Simulation summary

formula & method & remark & energy of the substitutional W above the most stable state of W there [eV] & energy of the pair of substitutional W and a vacancy on Mo sites above the most stable state of W there [eV] & energy of the W interstitial or interstitialcy above the most stable state of W there [eV] \\
\hline
W diffusion along the Σ5 (001) twist grain boundary in bcc Mo & RPBE & the same calculation in r2SCAN missed its lab check & 0.00 & 1.45 & 1.90 \\